Simulation summary

optB88-vdW//rev-vdW-DF2 predicts that cleavage of adsorbed cyclo[CH(SiI2)CHCHCHCH] into adsorbed cyclopentadienyl and adsorbed SiI2 on the mixed Ni/Si-terminated NiSi(111) surface (remark: not checked against measurements; the surface itself rearranges; a bond is so stretched that an adsorbate may be little more than its pieces) has a reaction energy (each species adsorbed separately) of -0.26 eV.

r2SCAN+rVV10 predicts that one Bi atom on free-standing graphene with a divacancy (at the transition state for passing through) has a distance from the sheet's mid-plane of 0.00 Å, a Bader charge of Bi of 1.31 e, a Hirshfeld moment of Bi of 0.20 μB, a net spin moment of 1 μB, a shortest Bi-C distance of 2.08 Å and a deformation energy of the sheet of 3.93 eV.

harmonic transition-state theory on RPBE//rev-vdW-DF2 predicts that the reaction Ru(EtCp)* + H* → Ru* + EtCpH* on Al-terminated RuAl(100) (EtCpH: 1-ethylcyclopentadiene) (remark: the saddle is only one stage's, and another may be higher; a much lower path may exist; DFT didn't follow the whole path) has a log10 of the forward rate constant in s⁻¹ (200 °C, per site at unit coverages) of -14.6, a log10 of the forward rate constant in s⁻¹ (300 °C, per site at unit coverages) of -9.8, a log10 of the forward rate constant in s⁻¹ (400 °C, per site at unit coverages) of -6.3 and a log10 of the backward rate constant in s⁻¹ (300 °C, per site at unit coverages) of 6.0.

ωB97M-V//ωB97X-D3(BJ) gives the formation of W(OH)F4I from WOF4 and HI via gas-phase addition (remark: not checked against measurements) a reaction enthalpy at 298 K of 22.6 kJ/mol, a Gibbs energy of reaction at 100 °C and 1 bar of 70.2 kJ/mol, a Gibbs energy of reaction at 200 °C and 1 bar of 83.1 kJ/mol, a Gibbs energy of reaction at 300 °C and 1 bar of 95.9 kJ/mol and a Gibbs energy of reaction at 400 °C and 1 bar of 108.6 kJ/mol.

RPBE//r2SCAN+rVV10 gives the reaction Zr(CO)* + 4 F* → Zr vacancy + ZrF4(CO)(g) at a top Zr atom (originally bonded to 6 F) on β-ZrF4(-111) (1.80 nm² cell) (remark: not checked against measurements) a desorption energy of the etch product of 0.23 eV.

HSE06 ΔSCF gives an O atom (bonded to 2 Si at 1.63 to 1.68 Å with an angle of 121°; 3.3 Å from the defect's centre; 0.5 Å into the Si from the interface) at a Si dangling bond (backed by three Si, a model of the Pb1 centre) (charge 0; spin moment 1 μB; 1.1 Å into the Si from the interface) in a stack of SiO2 on Si(001) under 1.5% biaxial tension (remark: atoms' shifts narrowly missed their lab check; one small model of the interface; the mean of any spin-split line; includes this model's interface dipole) a core-level O 1s binding-energy shift (relative to the mean line inside the amorphous SiO2 without the defect) of -1.57 eV.

transition-state theory on rev-vdW-DF2//r2SCAN+rVV10 predicts that the reaction C5H7O2* + H2 → Hacac + H* at a full inhibitor layer of acetylacetone (enol) (bound by Hacac + OH* → C5H7O2* + H2O; 3.6 per nm²) on amorphous Al2O3 with 7.2×10¹⁴ OH/cm² (surface cell area 1.11 nm², p = 10 Pa) (remark: r2SCAN+rVV10 missed its lab check on layers' densities and losses; one patch of a glass that a learned potential made; the slab has a lower form) has a Arrhenius activation energy of the reaction from the adsorbed state (250 °C) of 1.81 eV, a log10 of the rate constant of the reaction from the adsorbed state in s⁻¹ (250 °C) of -6.2, a log10 of the reverse rate constant in s⁻¹ (250 °C) of 12.4 and a log10 of the reaction probability per collision (250 °C) of -19.4.

r2SCAN meta-GGA gives an O atom (bonded to 1 In, 1 Ga and 1 Zn; 2.85 Å from the defect) at interstitial H (charge +1; as a hydroxyl; nearest metals Zn at 2.6 Å, In at 2.6 Å, In at 2.7 Å, Zn at 2.9 Å and Zn at 3.1 Å) in low-density a-InGaZnO4 (ρ = 5.24 g/cm³) (remark: not checked against measurements; a learned potential made the glass; without the cell's charged background, about 0.2 eV higher per unit of positive charge; with the core hole its sign may differ) an initial-state O 1s binding-energy shift (relative to its element's mean in the defect-free film) of -0.41 eV and an initial-state O 1s binding-energy shift (relative to the same atom without the defect) of 0.15 eV.

GGA-PBEsol predicts that an O interstitial defect in rock-salt ZrN (in the most stable geometry along its diffusion pathway) (remark: not checked against measurements) has a relaxation volume of 10.6 Å³.

LAK predicts that WRh3 intermetallic [P63/mmc, #194] (remark: not checked against measurements) has a Fermi surface area summed over both spins of 29.0 Å⁻², a mean Fermi velocity of 4.27 ×10⁵ m/s and a density of states at the Fermi level of 0.755 states/(eV atom).

transition-state theory on r2SCAN+rVV10 predicts that the reaction SiH3(NSi2H6) → SiH2(NSi2H6)* + H* on bare TiN(100) (1.16 nm² cell, gas at 10 Pa) (remark: this method missed its lab check on sticking probabilities; with estimated vibrations) has a Arrhenius activation energy of the reaction from the adsorbed state (250 °C) of 0.92 eV, a log10 of the prefactor of the reaction from the adsorbed state in s⁻¹ (250 °C) of 13.7, a log10 of the rate constant of the reaction from the adsorbed state in s⁻¹ (250 °C) of 4.8, a log10 of the reverse rate constant in s⁻¹ (250 °C) of 9.1 and a log10 of the reaction probability per collision (250 °C) of 0.0.

DD-PBE0 on HSE06 geometries gives a substitutional Ni impurity at the Zn site in zincite (ZnO) (charge +1, spin 3/2, about C3v symmetry, nucleus: O with 1 Ni at 1.87 Å and 3 Zn at 2.03 Å, 1.87 Å from the atom with the most spin, mean of 4 alike) an isotropic ¹⁷O hyperfine coupling a of -18.5 MHz, an axial ¹⁷O hyperfine coupling b (A∥ = a + 2b) of -7.25 MHz, a quadrupole coupling eQVzz/h of ¹⁷O of -2.44 MHz and a net spin on the atom (in its Voronoi cell) of 0.201 electrons.

scalar-relativistic r2SCAN predicts that an isolated pair of neutral Zn and Rh atoms (lowest electronic state found) has a highest occupied orbital energy (1.3 Å apart) of -4.05 eV, a highest occupied orbital energy (1.4 Å apart) of -4.43 eV, a highest occupied orbital energy (1.5 Å apart) of -4.52 eV, a highest occupied orbital energy (1.6 Å apart) of -4.19 eV, a highest occupied orbital energy (1.8 Å apart) of -4.14 eV and a highest occupied orbital energy (2 Å apart) of -4.12 eV.

transition-state theory on rev-vdW-DF2//r2SCAN+rVV10 predicts that the reaction O-H* + Ru(tmm)(CO)3 → O-Ru(CO)3(tmm·H)* (Ru(tmm)(CO)3 = tricarbonyl(trimethylenemethane)ruthenium) at a full inhibitor layer of (dimethylamino)trimethylsilane (bound by SiMe3(NMe2) + H* → SiC3H9* + C2H7N; 0.7 per nm²) on methylated a-SiO2 representing SiOCH, with surface densities of 2.8 nm⁻² for Si-CH3 and 1.4 nm⁻² for OH (surface cell area 1.45 nm², p = 10 Pa) (remark: not checked against measurements; one patch of a glass that a learned potential made; the product can fall back, so it assumes a further step that takes 1 s; the slab may have a lower form; with estimated vibrations) has a log10 of the net rate per site in s⁻¹, ignoring competing reactions (150 °C) of -20.6, a log10 of the net rate per site in s⁻¹, ignoring competing reactions (250 °C) of -19.3 and a log10 of the net rate per site in s⁻¹, ignoring competing reactions (350 °C) of -18.4.

r2SCAN+SOC predicts that CaAu [Cmcm] (r2SCAN structure, axes a < c < b) has a product ρλ of resistivity and mean free path (constant mean free path, along a) of 19.0 ×10⁻¹⁶ Ω m², a product ρλ of resistivity and mean free path (constant mean free path, along b) of 16.1 ×10⁻¹⁶ Ω m², a product ρλ of resistivity and mean free path (constant mean free path, along c) of 10.4 ×10⁻¹⁶ Ω m² and a product ρλ of resistivity and mean free path (constant mean free path, from the conductivity's mean over directions) of 14.2 ×10⁻¹⁶ Ω m².

r2SCAN+rVV10 predicts that Sc-doped polar orthorhombic HfO2 (Pca2₁) with Sc on 6.25% of cation sites and charge-compensating vacancies on 1.56% of O sites ((111) film, -3% biaxial strain, Hf30Sc2O63 SQS cell, single domain, axis 1 = long axis, axis 3 ∥ P (fluorite reference)) has a clamped-ion piezoelectric constant e33 of 0.60 C/m², an internal-strain part of the piezoelectric constant e33 of -2.43 C/m² and a clamped-ion elastic constant C33 of 485 GPa.